Simulation summary

Within HISS, LaCe2Sn3Bi6 (C2/m) (+2% uniaxial strain along [010]) is found to have a theoretical bandgap energy of 0.0 eV.
C10H10F6IN2P (C2/m) (biaxially strained by -1.5% in the (100) plane, cell otherwise fixed) was studied in DFT-LDA, where its theoretical Eg^dir equals 3.363 eV.
V7Sn (I4/mmm) was studied in MACE-MPA-0 (machine-learned potential), where its incompressibility equals 163 GPa.
Ir3Ni (P4/mmm) was studied in GGA-PBEsol, where its mean density of states in a window of roughly ±0.2 eV centred on EF equals 1.144 states/eV per atom and its mean carrier speed at the Fermi energy equals 4.018 10⁵ m/s.
Within HSE06 hybrid DFT, NbMnIn (P63/mmc) is found to have a mean density of states in a window of roughly ±0.2 eV centred on EF of 0.418 states/eV per atom and a maximum local spin moment of 3.964 μB.
ScBi2AlGaN5 (Cm) was studied in HSE06 hybrid DFT, where its theoretical Eg^dir equals 1.018 eV and its orientationally averaged effective hole mass (harmonic average) equals 0.638 m_0.
Al4NP2As (Pm) was studied in PET-OMAD-S (machine-learned potential), where its softest optical mode frequency at q = 0 (negative if unstable) equals 76.23 cm^-1.
HfPd2CoSi4 (Pm) was studied in HSE06 hybrid DFT (remark: doubtful: it includes the strain energy of another functional's geometry), where its E_f equals -0.5 eV atom⁻¹.
H5NCl2 (Imm2) (+5.4% shear deformation between [010] and [001]) was studied in HSE06+D3, where its theoretical Eg^dir equals 6.834 eV, its E(ε) − E(0) equals 0.314 meV per atom and its τ equals 0.129 GPa.
MnAgIn2Te4 (I-42m) was studied in GGA-PBEsol, where its softest optical mode frequency at q = 0 (negative if unstable) equals 32.82 cm^-1.
Ta4CrC4 (I4/m) (in the Ta4NbC4 lattice) was studied in r2SCAN meta-GGA, where its mean density of states in a window of roughly ±0.2 eV centred on EF equals 0.305 states/eV per atom, its spin polarization ratio near the Fermi energy equals 14.80 % and its maximum local spin moment equals 2.881 μB.
Within r2SCAN meta-GGA, PdPtCu2O4 (P2/m) (-1% uniaxial deformation along [001]) is found to have a mean density of states in a window of roughly ±0.2 eV centred on EF of 0.727 states/eV per atom and a uniaxial tensile stress (negative in compression) of -2.781 GPa.